Calculated properties

| crystal | system | method | remark | dissociation energy D_0 [eV] |
|---|---|---|---|---|
| gas-phase dissociation Co(C2Me2)(CO)2(NO)⁺ → Co(CO)2(NO) + MeC≡CMe⁺ | C2Me2: 2-butyne | ωB97M-V//ωB97X-D3(BJ) | not checked against measurements; spin-contaminated | 3.48 |
| gas-phase dissociation Hf(iPr)(NMe2)3⁺ → Hf(iPr)(NMe2)2 + NMe2⁺ (rearranged) | - | ωB97M-V//ωB97X-D3(BJ) | not checked against measurements | 3.12 |
| the gas-phase dissociation Ge(OH)(iPr-amd)⁺ → Ge(OH)⁺ + iPr-amd | iPr-amd: N,N'-diisopropylacetamidinato | ωB97M-V//ωB97X-D3(BJ) | not checked against measurements | 3.15 |
| gas-phase dissociation YCl3(PMe3)⁺ → YCl3 + PMe3⁺ | - | ωB97M-V//ωB97X-D3(BJ) | not checked against measurements | 0.58 |
| gas-phase dissociation Mn(OH)(acac)⁺ → Mn(acac)⁺ + OH | acac: acetylacetonato | ωB97M-V//ωB97X-D3(BJ) | not checked against measurements | 2.93 |
| gas-phase dissociation CoCp(NCMe)⁻ → Co(NCMe)⁻ (as loosely held pieces) + Cp | NCMe: acetonitrile | ωB97M-V//ωB97X-D3(BJ) | not checked against measurements; the ion may have a lower form | 3.82 |
| gas-phase dissociation HfF(NMe2)⁺ → HfF + NMe2⁺ (rearranged) | - | ωB97M-V//ωB97X-D3(BJ) | not checked against measurements | 2.98 |
| the gas-phase dissociation NbF5(OMe2)⁻ → NbF4(OMe2) + F⁻ | - | ωB97M-V//ωB97X-D3(BJ) | not checked against measurements | 3.50 |